* LaPd₄Sn₃Sr₂ (P4̄m2, #115): r²SCAN bare Drude plasma energy 3.08 eV, minimum Drude plasma frequency over polarization directions 1.73 eV, lowest plasmon energy 11.90 eV, plasmonic FOM (−Re ε/Im ε) at 633 nm 0.33, solar-weighted absorptance of an optically thick sample 45 %, VLT (10 nm film) 40 %
* Al₂AuPd₆ (Fmmm, #69): r²SCAN bare Drude plasma energy 6.16 eV, minimum Drude plasma frequency over polarization directions 5.97 eV, plasmonic FOM (−Re ε/Im ε) at 633 nm 0.53, solar-weighted absorptance of an optically thick sample 34 %, VLT (10 nm film) 31 %, bandwidth of hyperbolic dispersion 0.00 eV